polar orthorhombic hafnium dioxide (space group Pca21), yttrium dopant on a hafnium site (YHf), charge 0, spin 1/2, about C1 symmetry, nucleus: O with 3 Hf at 2.13 to 2.25 Å and 1 O at 2.34 Å, with the most spin by DD-PBE0 on HSE06 geometries (remark: a lower, rearranged state exists; the defect's images may have set the spin's place; the electron may be partly the host's own) -> ¹⁷O isotropic hyperfine coupling constant -49.3 MHz, ¹⁷O dipolar hyperfine coupling T (A∥ = a_iso + 2T) -89.3 MHz, quadrupolar coupling constant χ of oxygen-17 -8.80 MHz, site spin magnetisation (Voronoi-cell integration) 0.563 electrons
alpha-Al2O3 (space group R-3c), Hg on Al's site, charge +2, spin 1/2, about C1 symmetry, nucleus: O with 3 Al at 1.87 to 2.04 Å and 1 Hg at 2.18 Å, with the most spin by DD-PBE0 on HSE06 geometries -> ¹⁷O isotropic hyperfine coupling constant -45.7 MHz, ¹⁷O dipolar hyperfine coupling T (A∥ = a_iso + 2T) -58.7 MHz, quadrupolar coupling constant χ of oxygen-17 -5.77 MHz, site spin magnetisation (Voronoi-cell integration) 0.338 electrons
ordered Hf0.5Zr0.5O2 (space group Pc), tantalum–yttrium defect pair (TaHf–YZr), polar orthorhombic phase, Hf and Zr in alternate (001) planes, charge -1, spin 1/2, about C1 symmetry, nucleus: O with 1 Ta at 2.09 Å, 2 Zr at 2.13 to 2.25 Å and 1 Hf at 2.28 Å, 2.09 Å from the atom with the most spin by PBEsol on HSE06 geometries -> ¹⁷O isotropic hyperfine coupling constant 2.00 MHz, ¹⁷O dipolar hyperfine coupling T (A∥ = a_iso + 2T) -2.27 MHz, quadrupolar coupling constant χ of oxygen-17 -1.50 MHz, site spin magnetisation (Voronoi-cell integration) 0.023 electrons
monoclinic ZrO2 (space group P21/c), Si on Zr's site next to interstitial O, charge +1, spin 1/2, about C1 symmetry, nucleus: O with 1 Si at 1.78 Å and 2 Zr at 2.10 to 2.22 Å, 2.3 Å from the atom with the most spin by PBEsol on HSE06 geometries -> ¹⁷O isotropic hyperfine coupling constant -11.3 MHz, ¹⁷O dipolar hyperfine coupling T (A∥ = a_iso + 2T) -18.0 MHz, quadrupolar coupling constant χ of oxygen-17 -2.52 MHz, site spin magnetisation (Voronoi-cell integration) 0.113 electrons